Simulation summary

Formula & Symmetry & Case & Functional & Remark & Ionization energy [eV] \\
\hline
rhombohedral ordered Mg$_{0.4}$Cd$_{0.6}$Se$_{0.6}$Te$_{0.4}$ & R3m & (11-20) facet, 6.6 Å film & hybrid DFT (HSE06) & - & 6.1 \\
monoclinic BeCdHgTe$_{3}$ & Cm & (010) facet, 6.5 Å film & DFT (r2SCAN) & - & 5.4 \\
rhombohedral LaSeTeTl & R3m & (11-20) facet, 11.2 Å film & DFT (LDA) & - & 4.5 \\
BaMgS$_{2}$ & - & slab model of the (001) surface, about 9 Å thick (on the ordered crystal's own axes) & HISS & - & 5.3 \\
monoclinic Pt$_{3}$SSe$_{2}$Te$_{3}$ & Cm & 2D sheet, 1 layer & rVV10 & doubtful & 5.9 \\
tetragonal ordered Mg$_{0.2}$Hg$_{0.4}$Zn$_{0.4}$Te & I-4m2 & (100) facet, 6.7 Å film & PBEsol+D3 & - & 5.0 \\
SnGe4S2Te3 & R3m & (11-20) surface, 4.1 Å film & DFT (r2SCAN) & - & 5.0 \\
rhombohedral AcF$_{6}$Ga & R-3m & (11-20) facet, 10.7 Å film & hybrid DFT (HSE06) & - & 10.6 \\
monoclinic As$_{2}$O$_{8}$SiSr & C2/m & (100) facet, 3.9 Å film & hybrid DFT (HSE06) & - & 6.6 \\
rhombohedral CoF$_{6}$Sn & R-3 & (10-10) facet, 7.6 Å film & DFT (PBEsol) & - & 6.4 \\
BiF3 & Pnma & (100) surface, 9.8 Å film & DFT (PBEsol) & - & 7.5 \\
ScBi2S4Cl & C2/m & (010) surface, 7.8 Å film & r2SCAN+D3(BJ)-ATM & - & 6.6 \\
rhombohedral ordered K$_{0.5}$Na$_{0.5}$HgBr$_{3}$ & R-3 & (11-20) facet, 10.7 Å film & DFT (LDA) & - & 6.7 \\
rhombohedral KTO & R-3 & (10-11) facet, 13.6 Å film & HISS & - & 7.6 \\
half-Heusler LuPtSb & F-43m & (110) surface, 11.4 Å film & HISS & - & 3.8 \\
SrAgBiSe3 & P21/m & (010) surface, 4.2 Å film & HISS+SOC & - & 5.9 \\
orthorhombic BrPoSc & Pmmn & 2D sheet, 2 layers & DFT (LDA) & - & 4.9 \\
monoclinic Br$_{4}$Cs$_{2}$Pb & C2/m & (100) facet, 12.5 Å film & DFT (r2SCAN) & - & 5.6 \\
tetragonal AuBr$_{7}$Cs$_{2}$ & I4/mmm & (100) facet, 11.9 Å film & DFT (PBEsol) & - & 6.2 \\
CaAg2GeF8 & Cmmm & (010) surface, 7.6 Å film & HISS & - & 8.4 \\
YHSe2 & P21/m & sheet, 1 layer & HLE17 & - & 7.5 \\
RbNa2AuO2 & Pnnm & (001) surface, 10.1 Å film & hybrid DFT (HSE06) & - & 3.8 \\
Mn2CoO6 & - & sheet & HISS & - & 10.3 \\
monoclinic Cd$_{2}$Cl$_{6}$Mg & C2/m & 2D sheet, 2 layers & HSE06+D3 & - & 8.9 \\
rhombohedral HgS$_{2}$Zr & R-3m & (11-20) facet, 7.2 Å film & SG4 & - & 5.2 \\
BiSb$_{3}$SeTe$_{5}$ & - & neutral Te vacancy (site 2 of 5) in a sheet, 20-atom cell & DFT (PBEsol) & doubtful & 4.5 \\
orthorhombic CdPb$_{2}$Te$_{3}$ & Immm & (001) facet, 13.2 Å film & SCAN+rVV10 & - & 4.6 \\
cubic AlF$_{6}$NaTl$_{2}$ & Fm-3m & (110) facet, 5.9 Å film & DFT (r2SCAN) & - & 7.2 \\
SbTeCl & P3m1 & sheet, 2 layers & rVV10 & doubtful & 7.0 \\
orthorhombic triuranium octaoxide & Cmmm & (100) facet, 3.5 Å film & hybrid DFT (HSE06) & - & 6.1 \\
CdHg2Te3 & Cc & (010) surface, 6.9 Å film & N12 & - & 4.7 \\
triclinic KC$_{2}$N$_{5}$H$_{4}$O$_{6}$ & P1 & 2D sheet, 2 layers & HSE06+D3 & doubtful & 6.2 \\